Simulation summary

Hf (space group P63/mmc), S on Hf's site at the I2 stacking fault on (0001) by DFT-r2SCAN (remark: the defect leaves one of the sites that were tried) → nearest-neighbour distance of S at the site closest to the fault plane 2.49 angstrom, nearest-neighbor distance of S far from the fault 2.658 angstrom, V_rel (far from the fault) -7.0 Å³
cadmium telluride (space group F-43m, cubic), S_Te at the Cd core of the 30° Shockley partial dislocation, Burgers vector 1/6⟨112⟩, line along ⟨110⟩, glide plane (111), core structure: glide set, unreconstructed, one defect per 18.5 Å of line by DFT-r2SCAN → S nearest-neighbour distance at the dislocation core (q = 0) 2.50 angstrom, Löwdin Q(S), core site, charge state 0 -1.11 e, core-centre distance of the minimum-energy site, charge 0 2.9 angstrom, ΔV/V (Voronoi) of its most favorable site in the clean core (q = 0) -1.3 %